Computed values

Within r2SCAN+rVV10, an InBr(010) [Cmcm]/AlInAs2(100) [P-4m2] [zincblende (110)] junction is found to have an ideal work of separation (W_sep) of 0.40 J/m^2, a closest atomic contact across the interface of 2.72 Å and an interface dipole Δ of -0.63 eV.
a RuO2(110) [P4_2/mnm]/BAs(100) [F-43m] junction was studied in r2SCAN+rVV10 (remark: this method failed a lab check: work of separation), where its ideal work of separation (W_sep) equals 2.25 J/m^2.
Within r2SCAN+rVV10, a MnO(100) [Fm-3m]/PbSe(100) [Fm-3m] junction is found to have an ideal work of separation (W_sep) of 0.72 J/m^2, a closest atomic contact across the interface of 2.91 Å and an interface dipole Δ of 0.03 eV.
a Ba2PCl(10-14) [R-3m]/InAs(110) [F-43m] junction was studied in r2SCAN+rVV10, where its ideal work of separation (W_sep) equals 0.65 J/m^2, its closest atomic contact across the interface equals 2.61 Å and its interface dipole Δ equals -2.00 eV.